First-principles data

We ran N12 on Sc3Se (110) (I-4) (7.8 Å thick film) (remark: doubtful: the result may have an error that comes from the set-up or the analysis) and found that its work function is 2.64 eV.
When the (110) surface of Ti3TaRu2 (P4/mmm) (4.3 Å film) is calculated with PBEsol, the work function is 4.27 eV.
We ran HSE06 on gamma-SrRh2As2 (101) (11.4 Å thick film) and found that its work function is 4.29 eV.
When ZrTiPdIn (110) (P4mm) (12.8 Å thick film) is calculated with HSE06, the work function is 4.05 eV.
We ran HSE06 on a (101)-cut slab of CoIn2 (approx. thickness 8 Å, Ni instead of the outermost Co) (remark: doubtful: the cells may be in different spin or electronic states, so their differences needn't come from the stated change) and found that its work function is 4.41 eV.
We ran r²SCAN on a (010)-cut slab of CN (approx. thickness 11 Å, Si instead of the outermost C) and found that its work function is 5.37 eV.
We ran PBEsol on a (100)-cut slab of WPd3 (~9 Å thick ({0001} of the parent hexagonal lattice)) and found that its work function is 5.18 eV.
When LaAu2GaSn (100) (P4/nmm) (9.1 Å thick film) is calculated with LDA, the work function is 4.28 eV.
We ran rev-vdW-DF2 on the (001) surface of Hf2Ta2C3 (C2/m) (15.9 Å film) and found that its work function is 4.12 eV.
When a (100)-cut slab of Ti2Pd2In (≈11-Å-thick layer with the outermost Pd substituted by Pt, indices in the ordered crystal's lattice basis) is calculated with vdW-DF-cx (remark: doubtful: the cells may be in different spin or electronic states, so their differences needn't come from the stated change), the work function is 3.71 eV.
We ran HISS+SOC on BaLa3 (11-20) (R-3m) (11.2 Å thick film) and found that its work function is 2.58 eV.
When HfTi2V2N5 (110) (I4/mmm) (6.3 Å thick film) is calculated with PBEsol, the work function is 3.11 eV.